Computed values

Mo$_{3}$Ta$_{3}$C$_{4}$N$_{2}$ (space group P2, No. 3) | optB88-vdW (remark: doubtful: it includes the strain energy of another functional's geometry) | E$_{f}$ -0.6 eV per atom
Ga$_{3}$Ba$_{2}$Si (space group P-6m2, No. 187) | DFT (PBEsol) | E$_{f}$ -0.5 eV per atom
Zn$_{2}$Hg$_{2}$S$_{3}$Se (space group Cm, No. 8) | hybrid DFT (HSE06) | E$_{f}$ -0.6 eV per atom
Hg$_{3}$CdSe$_{4}$ (space group P-43m, No. 215) | PET-MAD-S 1.6 (machine-learned potential) | E$_{f}$ -0.4 eV per atom